Calculated properties

Ti$_{3}$Mn$_{5}$P$_{4}$ (space group Pm) | r²SCAN | mean atoms-in-molecules (AIM) basin volume for Ti 9.7 Å^3 | mean atoms-in-molecules (AIM) basin volume for Mn 11.2 Å^3 | mean atoms-in-molecules (AIM) basin volume for P 17.3 Å^3
RbNa$_{2}$Ag$_{3}$As$_{2}$ (space group R$\bar{3}$m) | r²SCAN+rVV10 | magnitude of the As quadrupole coupling constant 27.3 MHz | position of the highest-frequency peak in the arsenic NQR spectrum 13.6 MHz
Ba$_{2}$Pt$_{4}$Sb$_{3}$As (space group P$\bar{4}$m2) | HSE | theoretical band-gap energy 0.00 eV
Ca$_{2}$Rh$_{12}$Si$_{7}$ (space group P$\bar{3}$) | r²SCAN | volume per atom 14.8 Å3/atom
TbMoB$_{4}$ (space group Pbam) | HSE (remark: 4f levels left out) | theoretical band-gap energy 0.47 eV
Pd$_{8}$SnGe$_{2}$ (space group C2/m) | r²SCAN | imaginary part of the interband dielectric function at 0.5 eV 82 | imaginary part of the interband dielectric function at 0.75 eV 38 | imaginary part of the interband dielectric function at 1 eV 25 | imaginary part of the interband dielectric function at 1.25 eV 20 | imaginary part of the interband dielectric function at 1.5 eV 21 | imaginary part of the interband dielectric function at 2 eV 16
Ba$_{2}$In$_{5}$Ge$_{3}$ (space group P$\bar{4}$m2) | r²SCAN | density of states at the Fermi level 0.32 per eV per atom
MnSc3Se6 (space group R3) | r²SCAN | mean atoms-in-molecules (AIM) basin volume for Mn 11.7 Å^3 | mean atoms-in-molecules (AIM) basin volume for Sc 10.8 Å^3 | mean atoms-in-molecules (AIM) basin volume for Se 31.9 Å^3